compound & symmetry & method & remark & effective mass of electrons [m₀] \\
\hline
Zr$_{2}$PbGeS$_{6}$Se$_{2}$ & Cm, no. 8 & HSE06+D3(BJ) & - & 0.56 \\
MgZn3S2Te2 & R3m & OFR2 & - & 0.16 \\
Co$_{3}$IrSb$_{4}$TeSe$_{3}$ & R3, no. 146 & vdW-DF & - & 0.48 \\
Cs$_{2}$KLa$_{3}$Te$_{3}$Se$_{3}$ & P1, no. 1 & PBEsol & doubtful & 0.52 \\
Ag$_{2}$PbBr$_{4}$ & C2/m, no. 12 & PBEsol & - & 0.43 \\
PbAl$_{4}$Sb$_{4}$S & R3m, no. 160 & r2SCAN & - & 0.51 \\
Cd$_{2}$Si$_{2}$AsN$_{3}$ & C2, no. 5 & PBEsol & doubtful: the gap is so narrow that the bands may be inverted & 0.15 \\
Hf$_{2}$Pt$_{2}$TlSb & I-42d, no. 122 & mTASK & doubtful & 0.70 \\